Computed values

Ir1 Sb1 Te1 (Pca2_1, orthorhombic), (100) surface, 12.8-Å-thick slab by revPBE (remark: doubtful: it includes the strain energy of another functional's geometry) -> surface energy σ 0.91 J/m2
aluminum (Fm-3m, cubic), (111) surface, 9.3-Å-thick slab by DFT-LDA (remark: doubtful: it includes the strain energy of another functional's geometry) -> surface energy σ 1.02 J/m2; vs experiment: Al (fcc, Fm-3m): mean surface energy 1.169 J/m² (polycrystal, ultrasonic measurement)
Na9 P1 Sb2 (C2/m, monoclinic), germanium on the antimony site (GeSb), substitution level 1/4 by hybrid DFT (HSE06) (remark: doubtful) -> total magnetization of the cell 1 μ_B
ZnTe (F-43m), Cd substituting for Zn, 1 in 16 by DFT (PBE) -> computed largest gap near EF 1.027 eV, computed ε(lowest unoccupied) − ε(highest occupied) 1.027 eV; vs experiment: undoped ZnTe (cubic, F-43m): band gap 2.2 eV (298 K)
Ag1 Co1 (P-6m2, hexagonal), (11-20) surface, 5.4-Å-thick slab by DFT (PBE) -> WF 4.25 eV
WMo3N4 (P-3m1), neutral C interstitial, 32-atom cell by LAK -> DOS within ~0.4 eV of EF 0.362 states/eV per atom
zirconium disilicide (Fddd, orthorhombic), germanium on the silicon site (GeSi), substitution level 1/24 by DFT (PBE) -> unit cell dimension a 5.118 Å, unit cell dimension b 8.709 Å, c lattice constant 9.000 Å, average nearest-neighbor distance at the 14-coordinate dopant site 3.004 Å, lattice volume change on a per-atom basis 0.412 %
Al2GaP3 (Cmc21) by PET-OMat-S (machine-learned potential) -> GaP–AlP mixing energy (P63mc endmembers as reference) 1.450 meV per atom
SrI2 (Pnma), (100) surface, 12.6 Å film by MACE-MPA-0 (machine-learned potential) -> surface energy σ 0.06 J/m2
La1 N3 O6 (R3m, rhombohedral), hafnium on the lanthanum site (HfLa), substitution level 1/5 by MACE-MPA-0 (machine-learned potential) (remark: doubtful: it relaxed to a cell whose proportions differ from the given one's by over 8%) -> substitution energy E_sub 2.46 eV
lithium niobite (P6_3/mmc, hexagonal), neutral vacancy on the niobium sublattice (VNb), supercell size: 32 atoms, reference: pure elements by MACE-MPA-0+D3(BJ) (machine-learned potential) -> E_f 2.19 eV
ordered Al0.75Ga0.25Sb (P-43m, cubic) by DFT (PBE) -> vt (polycrystal) 2.576 km/s, θD^el 274.0 K